Calculated properties

According to LDA, Os2P2NF (space group Pc) has a ⟨d_NN⟩ (F site, 4-fold coordination) of 2.247 Å.